DFT results

Task: estimate the r2SCAN + Landauer transport result for the hcp Ru (10-13)[1-210] symmetrical tilt grain boundary containing S (solute in place of Ru, solute density per area 2.25 nm⁻²) (remark: this method missed its lab check on pure metals' clean boundaries; the solute changed the boundary's structure; may not be converged).
Answer: additional specific resistance due to the solute 0.135 fΩ m², Sharvin-corrected specific resistance 0.453 fΩ m², mean electron reflection probability 44.3 % and Landauer G/A 0.9781 ×10¹⁵ S/m²

Q: What does r2SCAN + Landauer transport give for O at the Σ3 (112)[1-10] symmetric tilt grain boundary (coherent twin) in bcc W (interstitial, 2.71 solute atoms per nm²) (remark: this method missed its lab check on pure metals' clean boundaries; may not be converged)?
A: The additional specific resistance due to the solute is 0.21 fΩ m², the Sharvin-corrected specific resistance is 1.20 fΩ m², the mean electron reflection probability is 50.2 % and the Landauer G/A is 0.4168 ×10¹⁵ S/m².

Task: estimate the r2SCAN + Landauer transport result for the O impurity in a Σ3 [1-10](112) symmetric tilt boundary of FCC Ir (interstitially segregated, 5.52 solute atoms per square nanometre) (remark: this method missed its lab check on pure metals' clean boundaries; may not be converged).
Answer: additional specific resistance due to the solute 0.114 fΩ m², Sharvin-corrected specific resistance 0.688 fΩ m², mean electron reflection probability 57.9 % and Landauer G/A 0.8413 ×10¹⁵ S/m²